Calculated properties

| Formula | Symmetry | System | Method | Remark | Result |
|---|---|---|---|---|---|
| OZn | - | - | r2SCAN | - | mean linear expansion coefficient α at 1300 K 6.0 ppm/°C |
| TiP-type HfAs | P63/mmc | - | r2SCAN + spin-orbit coupling | The undoped crystal's own electrons and holes change the coefficient by 10 μV/K or more up to 10²¹ per cm³ at 300 K, up to 10²¹ at 600 K and up to 10²¹ at 900 K, and the second set's often at heavier doping and lower temperature too. Those values, of which some even have their sign reversed, hang on the overlap, and on giving electrons and holes the same relaxation time. r2SCAN can close a real gap. HSE06 gives these bands no gap | intrinsic a-axis thermopower at 300 K -14 μV K⁻¹; intrinsic a-axis thermopower at 600 K -18 μV K⁻¹; intrinsic a-axis thermopower at 900 K -17 μV K⁻¹; thermoelectric power of the undoped crystal parallel to the c axis at 300 K -35 μV K⁻¹; thermoelectric power of the undoped crystal parallel to the c axis at 600 K -54 μV K⁻¹; thermoelectric power of the undoped crystal parallel to the c axis at 900 K -63 μV K⁻¹ |
| Ca₂Ge₂O₁₀TiZr | No. 2 | - | r2SCAN | - | rms vibrational amplitude of O in the a direction at 298 K 0.084 angstrom; rms displacement of O along the b axis at 298 K 0.084 angstrom; rms displacement of O along c at 298 K 0.091 angstrom |
| CaCrO₇P₂ | No. 2 | 600 K | r2SCAN+U | - | ω at 50% κ_ph accumulation (100 nm grains) 100 cm^-1; ω at 90% κ_ph accumulation (100 nm grains) 548 cm^-1 |